DFT results

| compound | symmetry | system | method | surface energy of the lowest termination of (110) at the Si-rich limit [J/m²] |
|---|---|---|---|---|
| LaIrSi (lanthanum iridium silicide) | P2$_{1}$3 | face: (1 1 0), rich: Si | r2SCAN meta-GGA | 1.16 |